Calculated properties

formula & symmetry & functional & result \\
\hline
monoclinic Sr2Rh2Cu3 & C2/m, No. 12 & DFT (r2SCAN) & reflectance (450 nm) 50 %; reflectance (550 nm) 52 %; reflectance (633 nm) 56 %; reflectance (650 nm) 57 % \\
triclinic RbCuSbCl6 & P1, No. 1 & r²SCAN+rVV10 & computed least direct gap 1.27 eV; computed band gap with spin-orbit coupling 1.22 eV \\
monoclinic Li3Mg2IrO6 & C2/m, No. 12 & hybrid DFT (HSE06) & computed band gap 1.57 eV \\
monoclinic LaAsO3 & P21/c, No. 14 & DFT (r2SCAN) & bulk over shear modulus 2.01; longitudinal sound speed 4.86 km/s; transverse sound speed 2.66 km/s; mean sound speed 2.96 km/s; Debye temperature 357 K; minimum lattice thermal conductivity 0.92 W/(m K) \\
La4Cu2N & C2/m & DFT (r2SCAN) & magnetisation 0.076 T; spin polarisation at Fermi level -6 % \\
monoclinic Ca2PdGa & P21/m, No. 11 & DFT (r2SCAN) & net magnetic moment 0.08 μB/atom \\
Co2Mn3S8 & C2/m & r²SCAN shifted to the HSE06 gap & refractive index at 589 nm (along b) 3.80; refractive index at 589 nm (at 42° from c) 3.58; refractive index at 589 nm (at 23° from a) 4.30 \\
orthorhombic YPd4As2 & Cmmm, No. 65 & DFT (r2SCAN) & plasma frequency 4.48 eV; rms Fermi velocity 5.95 ×10⁵ m/s; resistivity times mean free path 15.4 ×10⁻¹⁶ Ω m²; lowest plasma frequency 4.41 eV; highest plasma frequency 4.63 eV; resistivity times mean free path along best axis 13.9 ×10⁻¹⁶ Ω m² \\
Cs6K3AlSb4 & P63/mmc & r²SCAN+rVV10 & gap slope with pressure 148 meV/GPa; computed gap slope with log volume -2.35 eV; computed least direct gap slope with log volume -2.35 eV; hydrostatic bulk modulus 15.9 GPa \\
hexagonal Ba2Zn2As2O & P63/mmc, No. 194 & DFT (r2SCAN) & quadrupole coupling size (As) 110 MHz; highest NQR line (As) 55.0 MHz; field gradient Vzz (O) 10.6 ×10²¹ V/m²; field gradient's asymmetry (O) 0.00; quadrupole coupling size (O) 6.58 MHz; highest NQR line (O) 1.97 MHz \\
VCrB4 & Immm & DFT (r2SCAN) & mean Bader basin volume (V) 8.1 Å³; mean Bader basin volume (Cr) 8.4 Å³; mean Bader basin volume (B) 7.7 Å³ \\
C20H36N6NiS2 & P-1 & r²SCAN+rVV10 & formation energy -0.13 eV/atom \\
tetragonal RhCu2Au & P4/mmm, No. 123 & DFT (r2SCAN) & formation energy 0.04 eV/atom \\
PbFCl-type strontium fluoride iodide & - & r²SCAN+rVV10 & mean electron effective mass 0.61 m_e \\
monoclinic RaPb5Br12 & C2/m, No. 12 & r²SCAN+rVV10 & field gradient Vzz (Ra) 11.0 ×10²¹ V/m²; field gradient's asymmetry (Ra) 0.02 \\
ScAgZn11 & C2/m & DFT (r2SCAN) & interband ε2 (3 eV) 21; interband ε2 (5 eV) 3.9 \\
tetragonal RuGa3 & P42/mnm, No. 136 & hybrid DFT (HSE06) & computed band gap 0.80 eV \\
Tl2V3Br8 & C2/m & r²SCAN+U+rVV10 & electron density of states mass 3.7 m_e; effective density of conduction states at 300 K 1.8e+20 per cm³; distance to the next conduction band of its spin 0.01 eV; distance to the conduction bottom of the other spin 0.08 eV; hole mass 7.9 m_e; hole density of states mass 7.8 m_e \\
orthorhombic ScAlSi & Cmcm, No. 63 & DFT (r2SCAN) & unscreened plasma energy of free electrons 4.18 eV; least unscreened plasma energy over polarisations 3.18 eV; lowest plasmon 16.17 eV; sunlight absorbed by an opaque piece 44 %; daylight through a 10 nm film 19 %; width of hyperbolic range 0.00 eV \\
tetragonal Rb2(N3)Br & P4/mbm, No. 127 & r²SCAN+rVV10 & mean electron effective mass 0.76 m_e \\
rhombohedral Mg3Ag4Al & R-3m, No. 166 & DFT (r2SCAN) & reflectance (450 nm) 77 %; reflectance (550 nm) 65 %; reflectance (633 nm) 58 %; reflectance (650 nm) 57 % \\
rhombohedral Rb4La3YS8 & R-3m, No. 166 & r²SCAN+rVV10 shifted to the HSE06 gap & onset of direct absorption at 1 per μm 3.61 eV; computed onset above band gap 0.25 eV; onset of direct absorption at 10 per μm 3.83 eV; direct absorption at 589 nm 0.00 per μm; efficiency of an ideal solar cell 0.5 μm thick by direct absorption 0.8 % \\
orthorhombic Pd6Au5Te & Immm, No. 71 & DFT (r2SCAN) & resistivity times mean free path along worst axis 20.3 ×10⁻¹⁶ Ω m² \\
NaFe(SO4)F·2H2O & P21/m & r²SCAN+U & bulk over shear modulus 2.51; longitudinal sound speed 5.04 km/s; transverse sound speed 2.57 km/s; mean sound speed 2.88 km/s; Debye temperature 398 K; minimum lattice thermal conductivity 1.2 W/(m K) \\
DySI & Pmmn & r²SCAN+rVV10 & bulk modulus 22 GPa \\
cubic Ca3PI3 & I4132, No. 214 & r²SCAN+rVV10 & bulk over shear modulus 1.42; longitudinal sound speed 3.73 km/s; transverse sound speed 2.25 km/s; mean sound speed 2.49 km/s; Debye temperature 231 K; minimum lattice thermal conductivity 0.45 W/(m K) \\
tetragonal MgFe4Ge6 & I-42m, No. 121 & DFT (r2SCAN) & formation energy 0.05 eV/atom \\
rhombohedral Mg2Ni3Sn & R-3m, No. 166 & hybrid DFT (HSE06) & computed band gap 0.00 eV \\
rhombohedral SnAs3 & R-3m, No. 166 & DFT (r2SCAN) & electrons per atom (filled shells, Sn 5s) 1.6; band centre from the Fermi level (filled shells, Sn 5s) -6.92 eV; electrons per atom (filled shells, Sn 5p) 2.1; band centre from the Fermi level (filled shells, Sn 5p) -3.97 eV; electrons per atom (filled shells, As 4s) 1.7; band centre from the Fermi level (filled shells, As 4s) -11.05 eV \\
cubic rhodium monohydride (RhH) & Fm-3m, No. 225 & DFT (r2SCAN) & formation energy 0.05 eV/atom \\
triclinic C14H9O10S2Yb & P-1, No. 2 & r²SCAN+rVV10 & elastic constant (C24) -10.3 GPa; elastic constant (C25) -12.8 GPa; elastic constant (C26) 12.4 GPa; elastic constant (C34) -23.7 GPa; elastic constant (C35) -29.6 GPa; elastic constant (C36) 16.2 GPa \\
hexagonal caesium tetrafluoroaluminate (CsAlF4) & P-62m, No. 189 & DFT (r2SCAN) & electron density of states mass 0.57 m_e; effective density of conduction states at 300 K 1.1e+19 per cm³; distance to the next conduction band 0.74 eV; hole mass 25 m_e; hole density of states mass 21 m_e; effective density of valence states at 300 K 2.5e+21 per cm³ \\